Simulation summary

Sb5Se4 (I4/m) was studied in r2SCAN, where its ρ_calc equals 5.655 g/cm^3, its average nearest-neighbor distance equals 2.686 Å, its a-axis lattice constant equals 12.20 Å, its unit cell dimension c equals 3.647 Å and its average distance from the Sb site to the atoms in its nearest-neighbour shell equals 3.325 Å.
In3Al4AsBi6 (R3m) was studied in r2SCAN, where its ρ_calc equals 6.324 g/cm^3, its average nearest-neighbor distance equals 2.756 Å, its a-axis lattice constant equals 4.552 Å, its unit cell dimension c equals 78.20 Å and its avg. NN distance at the Bi site (4 neighbors) equals 2.804 Å.
Cu2ZnSnS4 (Ama2) was studied in r2SCAN, where its ρ_calc equals 4.601 g/cm^3, its average nearest-neighbor distance equals 2.313 Å, its a-axis lattice constant equals 7.662 Å, its unit-cell parameter b equals 7.644 Å, its unit cell dimension c equals 10.83 Å and its avg. NN distance at the Sn site (4 neighbors) equals 2.443 Å. In the lab, Cu2ZnSnS4 (tetragonal, I-4) shows a density of 4.61 g/cm³.
Ta2Cr3Fe (R-3m) was studied in PBEsol, where its ρ_calc equals 12.08 g/cm^3, its average nearest-neighbor distance equals 2.526 Å, its a-axis lattice constant equals 4.758 Å, its unit cell dimension c equals 12.07 Å and its avg. NN distance at the Ta site (16 neighbors) equals 2.854 Å.
Within PBEsol, Mn4SiC2As (P-6m2) (remark: not the ground state) is found to have a ρ_calc of 6.857 g/cm^3, an average nearest-neighbor distance of 2.096 Å, an a-axis lattice constant of 2.927 Å, a unit cell dimension c of 11.32 Å and an avg. NN distance at the Si site (6 neighbors) of 2.465 Å.
InSbSeTe2 (R-3m) (0% unlike-species pairs, R-3m ordering) was studied in r2SCAN+D3(BJ), where its ρ_calc equals 6.332 g/cm^3, its average nearest-neighbor distance equals 2.930 Å, its a-axis lattice constant equals 4.172 Å and its unit cell dimension c equals 59.57 Å.
Within r2SCAN, Nb2TaVPb4Sb4 (I4mm) is found to have a ρ_calc of 10.25 g/cm^3, an average nearest-neighbor distance of 2.879 Å, an a-axis lattice constant of 5.761 Å, a unit cell dimension c of 16.93 Å and an avg. NN distance at the Pb site (8 neighbors) of 2.979 Å.
Within r2SCAN, WSi3C4 (R3m) is found to have a ρ_calc of 5.974 g/cm^3, an average nearest-neighbor distance of 1.904 Å, an a-axis lattice constant of 3.093 Å, a unit cell dimension c of 31.82 Å and an avg. NN distance at the W site (4 neighbors) of 2.047 Å.
Within PBEsol, HfAuSiAs (P4/nmm) is found to have a ρ_calc of 11.37 g/cm^3, an average nearest-neighbor distance of 2.701 Å, an a-axis lattice constant of 3.753 Å, a unit cell dimension c of 9.922 Å and an avg. NN distance at the Au site (8 neighbors) of 2.759 Å.
Within r2SCAN+D3(BJ), Nb2Te9 (C2/c) is found to have a ρ_calc of 6.185 g/cm^3, an average nearest-neighbor distance of 2.769 Å, an a-axis lattice constant of 11.64 Å, a unit-cell parameter b of 13.78 Å, a unit cell dimension c of 8.966 Å and an angle between the a and c axes of the conventional cell of 94.85 deg.
Within rVV10, GaNF (C2/m) is found to have a ρ_calc of 3.009 g/cm^3, an a-axis lattice constant of 5.190 Å and an avg. NN distance at the Ga site (5 neighbors) of 2.541 Å.
LiGa3 (Cmmm) was studied in PBEsol, where its ρ_calc equals 5.422 g/cm^3, its average nearest-neighbor distance equals 2.783 Å, its a-axis lattice constant equals 5.566 Å, its unit-cell parameter b equals 8.272 Å, its unit cell dimension c equals 2.876 Å and its avg. NN distance at the Li site (12 neighbors) equals 2.861 Å.
Mo2Co3Al (Cmmm) was studied in r2SCAN, where its ρ_calc equals 8.906 g/cm^3, its average nearest-neighbor distance equals 2.426 Å, its a-axis lattice constant equals 4.198 Å, its unit-cell parameter b equals 13.01 Å, its unit cell dimension c equals 2.702 Å and its avg. NN distance at the Mo site (8 neighbors) equals 2.603 Å.
Within r2SCAN, Zr3FeSe6 (R-3) is found to have a ρ_calc of 5.899 g/cm^3, an average nearest-neighbor distance of 2.646 Å, an a-axis lattice constant of 6.511 Å, a unit cell dimension c of 18.48 Å and an avg. NN distance at the Fe site (6 neighbors) of 2.619 Å.
Within HSE06, SrCa4MgSe6 (C2/m) is found to have a ρ_calc of 3.967 g/cm^3, an average nearest-neighbor distance of 2.887 Å, an a-axis lattice constant of 7.242 Å, a unit-cell parameter b of 12.61 Å, a unit cell dimension c of 7.234 Å and an angle between the a and c axes of the conventional cell of 109.1 deg.
Within PBEsol, AgSn4 (Ccce) is found to have a ρ_calc of 7.755 g/cm^3, an average nearest-neighbor distance of 2.860 Å, an a-axis lattice constant of 6.517 Å, a unit-cell parameter b of 11.63 Å, a unit cell dimension c of 6.582 Å and an avg. NN distance at the Ag site (8 neighbors) of 2.880 Å.
ZnSn2Se3 (I4/mmm) was studied in r2SCAN, where its ρ_calc equals 5.840 g/cm^3, its average nearest-neighbor distance equals 2.601 Å, its a-axis lattice constant equals 4.201 Å, its unit cell dimension c equals 17.39 Å and its avg. NN distance at the Zn site (6 neighbors) equals 2.804 Å.
Within HSE06, Zr3TiO8 (P-43m) (+2.4% biaxial strain in the (001) plane) is found to have a ρ_calc of 5.573 g/cm^3, an average nearest-neighbor distance of 1.992 Å, a minimum first-shell distance around Zr of 2.067 Å, a d_max from Zr to its first coordination shell of 2.429 Å and a perpendicular strain ε⊥ along the (001) normal of -1.586 %.
Sc3Hf2NbIr6 (Cmmm) was studied in r2SCAN, where its ρ_calc equals 14.32 g/cm^3, its average nearest-neighbor distance equals 2.786 Å, its a-axis lattice constant equals 4.359 Å, its unit-cell parameter b equals 13.08 Å, its unit cell dimension c equals 7.071 Å and its avg. NN distance at the Nb site (14 neighbors) equals 2.972 Å.
LaCl3 (P63/mmc) was studied in HSE06, where its ρ_calc equals 4.167 g/cm^3, its average nearest-neighbor distance equals 2.903 Å, its a-axis lattice constant equals 5.046 Å, its unit cell dimension c equals 8.864 Å and its average distance from the Cl site to the atoms in its nearest-neighbour shell equals 3.201 Å. In the lab, LaCl3 (P63/m) shows a density of 3.86 g/cm³ (single crystal).
Rb3CrTe4 (I-43m) (-1.5% biaxial strain parallel to (001)) was studied in r2SCAN, where its ρ_calc equals 4.147 g/cm^3, its average nearest-neighbor distance equals 2.909 Å, its minimum first-shell distance around Cr equals 2.526 Å, its d_max from Cr to its first coordination shell equals 2.526 Å and its perpendicular strain ε⊥ along the (001) normal equals 0.937 %.
Within r2SCAN, L12 NbCo3 (+0.8% uniaxial deformation along [001]) is found to have a ρ_calc of 9.564 g/cm^3, an average nearest-neighbor distance of 2.540 Å, a minimum first-shell distance around Nb of 2.540 Å, a d_max from Nb to its first coordination shell of 2.553 Å and a mean ε_trans of -0.248 %.
Within PBEsol, CuFePb (P4/nmm) is found to have a ρ_calc of 11.17 g/cm^3, an average nearest-neighbor distance of 2.598 Å, an a-axis lattice constant of 3.817 Å, a unit cell dimension c of 6.664 Å and an avg. NN distance at the Pb site (9 neighbors) of 2.824 Å.
Within r2SCAN, V8Nb (I4/mmm) is found to have a ρ_calc of 6.664 g/cm^3, an average nearest-neighbor distance of 2.534 Å, an a-axis lattice constant of 9.096 Å, a unit cell dimension c of 3.014 Å and an avg. NN distance at the Nb site (8 neighbors) of 2.700 Å.